CuTi₂Ge₄(171) slab (Cmcm) / r2SCAN meta-GGA / surface energy γ: 1.3 J m-2
Cs₄TeO₅ (I4) / TASK / calculated Eg,dir^TASK − Eg,fund^TASK: 0.00 eV
SrSnGeO5 (C2/c) / r2SCAN meta-GGA / calculated smallest direct gap: 3.33 eV
mcbirneyite (copper(II) orthovanadate) / r2SCAN+U (remark: without scattering by spins) / lattice thermal conductivity along the a axis at 300 K from the Boltzmann transport equation with r2SCAN+U: 3.29 W m⁻¹ K⁻¹ / lattice thermal conductivity along the b axis at 300 K (BTE, r2SCAN+U): 2.19 W m⁻¹ K⁻¹ / κL along c at 300 K (r2SCAN+U, phonon BTE): 3.36 W m⁻¹ K⁻¹ / phonon thermal conductivity κph in the direction where it is highest, from the Boltzmann equation with r2SCAN+U at 300 K: 4.20 W m⁻¹ K⁻¹ / average κL at 300 K without isotope scattering (r2SCAN+U, phonon BTE): 2.92 W m⁻¹ K⁻¹
Ga₂Co₃La(20-21) slab (P6/mmm) / r2SCAN meta-GGA / WF: 3.8 eV
Ga₂Mn (P4/mmm) / r2SCAN meta-GGA / mass density: 6.71 g/cm³ / energy above the lowest-energy combination of other phases: 25 meV/atom / cohesive energy (E_coh): 3.13 eV per atom / DOS at the Fermi level: 0.38 per eV per atom
Y₃Se₂S (Immm) / r2SCAN, for the best-conducting or the mean polarisation / lowest plasmon excitation energy (polarization-averaged or polarized along the best-conducting direction): 2.80 eV
Al₂Ca₄Si₂O₁₁(010) slab (Cc) / r2SCAN meta-GGA / surface energy γ: 1.4 J m-2
TaIrO₄ (I4₁md) / DD-r2SCANH with spin-orbit coupling / excess of the smallest direct bandgap over the fundamental bandgap at the DD-r2SCANH level: 0.02 eV
K2NiO2 (I4/mmm), (110) surface / r2SCAN+U / surface energy γ: 0.2 J m-2
2H-CuYO₂, temperature: 300, mass of: Cu, mass: 197.0 / Boltzmann equation in r2SCAN, with Cu's mass set to 197 / relative coherence contribution to the lattice thermal conductivity at 300 K (BTE, r2SCAN, one element's mass changed): 0.70 % / four-phonon contribution to the total scattering rate of heat-carrying phonons at 300 K with one element's mass modified (BTE, r2SCAN): 9.5 % / phonon mean free path at 50% cumulative lattice thermal conductivity at 300 K (BTE, r2SCAN, one element's mass changed): 78.9 nm / a-axis lattice thermal conductivity κ_lat at 300 K with mass substitution on one element (r2SCAN, phonon BTE): 14.69 W m⁻¹ K⁻¹ / b-axis lattice thermal conductivity at 300 K (BTE, r2SCAN) with the atomic mass of one element changed: 14.69 W m⁻¹ K⁻¹ / κL along c at 300 K (r2SCAN BTE, mass of one atomic species changed): 21.62 W m⁻¹ K⁻¹
thallium metavanadate (Pbcm) / HSE06 hybrid DFT / ΔHf: -2.0 eV per atom
ottemannite Sn2S3 (Pnma) / G0W0@r2SCAN, with spin-orbit coupling where it matters, at 300 K / G0W0 electron density-of-states effective mass: 1.84 mₑ
Y₂TeS (R3m) / r2SCAN+rVV10 / bulk modulus B: 82 GPa
Nb₂TiZnO₈ (P2), temperature: 300 / r2SCAN meta-GGA / lattice thermal conductivity along [001] at 300 K obtained by solving the BTE with r2SCAN force constants: 4.97 W m⁻¹ K⁻¹
rock-salt yttrium mononitride / r2SCAN with the gap of HSE06, with independent particles / extinction coefficient k of the film at 365 nm: 0.87 / Re(ñ) of the film at 365 nm: 2.60
orthorhombic indium monosulfide (Pnnm) / HSEsol / magnetic moment: 0.0 μB per atom
Cu₂Cd₃As₄O₁₆ (P1) / phonons at Γ and the response to a field (r2SCAN+U) / static dielectric constant εs (AMSET input): 8.6 / effective polar-mode energy Epo: 35 meV
Co₂ErSi₂ (I4/mmm) / r2SCAN meta-GGA / ΔHf: -0.8 eV per atom
alpha-zinc dichloride / DD-RSH-CAM with spin-orbit coupling / offset of the lowest direct gap above the band gap calculated with DD-RSH-CAM: 0.00 eV
Zn₄Se₃S (R3m) / Boltzmann equation in r2SCAN+rVV10 / r2SCAN BTE coherent share of κ_lat at 300 K: 2.00 % / highest-to-lowest directional ratio of lattice thermal conductivity κl at 300 K obtained by solving the BTE with r2SCAN force constants: 1.13 / smallest principal value of the lattice thermal conductivity tensor at 300 K from the Boltzmann transport equation with r²SCAN: 15.01 W m⁻¹ K⁻¹ / r2SCAN BTE mode-averaged phonon linewidth normalized by frequency at 300 K: 1.40 % / κl,avg (300 K, phonon BTE, r2SCAN): 16.28 W m⁻¹ K⁻¹ / direction-averaged lattice thermal conductivity κL for 20 nm grains at 300 K from dispersion-corrected r2SCAN: 3.24 W m⁻¹ K⁻¹
ZnSmPO (R-3m) / HSE06 hybrid DFT / maximum directional lattice thermal conductivity κ_lat at T = 300 K (BTE with HSE06 force constants): 9.84 W m⁻¹ K⁻¹
chalcopyrite GaInP₂ (I-42d) / HSE06+D3, of the electrons alone, at long wavelengths / birefringence Δn: 0.021 / n: 2.982
Ba2SrTeO6 (R-3) / HSE06 with independent particles, at long wavelengths / Δn(ω→0) (IPA on HSE06 bands): 0.011 / long-wavelength refractive index (HSE06-IPA): 1.85